First-principles data

[DFT (r2SCAN)] TlTaO3 [C2/m]: magnetization M = 0.00 μB/atom
[harmonic phonons (r2SCAN+U, with PBEsol+U's Born charges)] K2FeO3 [Pbcn]: minimum Γ-point optical phonon frequency using r2SCAN with a Hubbard U correction (imaginary modes negative) = 50 cm^-1, highest Γ-point phonon frequency without LO-TO splitting (r2SCAN+U) = 682 cm^-1, r2SCAN+U frequency of the lowest cell-doubling zone-boundary phonon (imaginary modes listed as negative) = 18 cm^-1, upper limit of the r²SCAN+U phonon spectrum = 693 cm^-1
[r2SCAN with independent particles and G0W0's gap, where absorption reaches 1 per μm] ZrMo6S8 [P1, No. 1], gap: G0W0, wavelength: 589, thickness: 100 (remark: by direct transitions alone, 0.16 eV above the indirect gap): threshold energy hν for an absorption coefficient of 1 per micron = 1.06 eV
[DFT (r2SCAN)] Hf5S8 [R-3m, No. 166]: volume = 20.4 Å³ per atom